Simulation summary

- periclase (MgO), Feᵢ migration, path: the lowest for long-range travel, charge 0: r2SCAN (remark: a rival form or path lies close; the supercell may bias an open shell's anisotropy; not checked against measurements) slope of the migration barrier with tensile biaxial strain in the (001) plane (minimum over orientations) -36 meV/%, slope of the migration barrier with tensile biaxial strain in the (001) plane (maximum over orientations) 41 meV/%, slope of the migration barrier with tensile strain under uniaxial stress along [110] (minimum over orientations) -40 meV/%, slope of the migration barrier with tensile strain under uniaxial stress along [110] (maximum over orientations) 26 meV/%
- hexagonal GeO₂, Cuᵢ migration, path: the lowest for long-range travel along one line, charge +2: HSE06 (remark: a rival form or path lies close; the supercell may bias an open shell's anisotropy; not checked against measurements) slope of the migration barrier with tensile biaxial strain in the (001) plane -1 meV/%, slope of the migration barrier with tensile strain under uniaxial stress along [100] (minimum over orientations) -5 meV/%, slope of the migration barrier with tensile strain under uniaxial stress along [100] (maximum over orientations) 8 meV/%
- fluorite CaF₂, Cuᵢ migration, path: the lowest for long-range travel, charge +2: HSE06 (remark: a rival form or path lies close; the supercell may bias an open shell's anisotropy; not checked against measurements) slope of the migration barrier with tensile biaxial strain in the (001) plane (minimum over orientations) -132 meV/%, slope of the migration barrier with tensile biaxial strain in the (001) plane (maximum over orientations) -26 meV/%, slope of the migration barrier with tensile strain under uniaxial stress along [110] (minimum over orientations) -60 meV/%, slope of the migration barrier with tensile strain under uniaxial stress along [110] (maximum over orientations) 30 meV/%
- sinoite (Si₂N₂O), Wᵢ migration, path: the lowest for long-range travel along one line, charge +2: HSE06 (remark: a change of spin could lower the barrier; the supercell may bias an open shell's anisotropy; not checked against measurements) slope of the migration barrier with tensile biaxial strain in the (001) plane -111 meV/%, slope of the migration barrier with tensile strain under uniaxial stress along [100] -17 meV/%
- cubic Y₂O₃ (space group Ia3̄), Feᵢ migration, path: the lowest for long-range travel, charge +3: PBEsol (remark: the supercell may bias an open shell's anisotropy; not checked against measurements) slope of the migration barrier with tensile biaxial strain in the (001) plane (minimum over orientations) -16 meV/%, slope of the migration barrier with tensile biaxial strain in the (001) plane (maximum over orientations) 50 meV/%, slope of the migration barrier with tensile strain under uniaxial stress along [110] (minimum over orientations) -51 meV/%, slope of the migration barrier with tensile strain under uniaxial stress along [110] (maximum over orientations) 72 meV/%
- monoclinic ZrO₂ (space group P2₁/c), Feᵢ migration, path: the lowest for long-range travel within one plane, charge 0: PBEsol (remark: the supercell may bias an open shell's anisotropy; not checked against measurements) slope of the migration barrier with tensile biaxial strain in the (001) plane -112 meV/%, slope of the migration barrier with tensile strain under uniaxial stress along [100] -9 meV/%